Computed values

DFT-LDA run on ScIrRuB2 (I-4m2, no. 119) (remark: doubtful: it includes the strain energy of another functional's geometry) finished: formation enthalpy = -0.59 eV atom⁻¹
MACE-MPA-0 (machine-learned potential) run on AgCu4NiSn2 (Pmm2, no. 25) (remark: without LO-TO splitting) finished: maximum zone-center phonon frequency (no LO-TO splitting) = 194 1/cm
MACE-MPA-0 (machine-learned potential) run on Fe4CoNi3 (P4mm, no. 99) finished: shear modulus (VRH average) = 58.07 GPa, isotropic Young's modulus in the Voigt–Reuss–Hill (VRH) scheme = 156.9 GPa, elastic stiffness constant C11 = 315.0 GPa, elastic stiffness constant C12 = 56.40 GPa, elastic stiffness constant C13 = 143.9 GPa, elastic stiffness constant C33 = 263.0 GPa
MACE-MPA-0 (machine-learned potential) run on lithium niobate-type zinc metagermanate finished: volume = 9.9 Å^3/atom
r2SCAN meta-GGA run on ordered Mg1.5Zn0.25Cd0.25PdSi (Cm, no. 8) finished: D(E) averaged from about 0.4 eV below to about 0.4 eV above E_F = 0.256 states/eV per atom
HSE06 hybrid DFT run on CdS (R3m), at 4.5 GPa finished: theoretical bandgap energy = 2.31 eV [experiment: CdS (P63mc) at ambient pressure: band gap = 2.4 eV (bulk)]
DFT-LDA run on YFeB (P4/nmm, no. 129), at a pressure of 4 GPa finished: magnetic moment = 0.00 Bohr magnetons per atom
SevenNet-l3i5+D3(BJ) (machine-learned potential) run on delafossite copper indium oxide, -1.5% [1-100] uniaxial strain, lateral dimensions fixed finished: lowest ω_opt(Γ) (< 0 if imaginary) = 120.0 1/cm
PET-OMat-S (machine-learned potential) run on Mo5W4 (P-3m1, no. 164) finished: lowest ω_opt(Γ) (< 0 if imaginary) = 114.2 1/cm
MACE-MPA-0 (machine-learned potential) run on Hf3Fe (P4/mmm, no. 123) finished: formation enthalpy = -0.11 eV atom⁻¹
vdW-DF-cx run on Ti3Nb2Ru3 (Cmmm, no. 65), +3% shear, axes [010] and [100] finished: theoretical bandgap energy = 0.00 eV
DFT-LDA run on sodium trichloride (R-3m, no. 166) finished: theoretical bandgap energy = 2.09 eV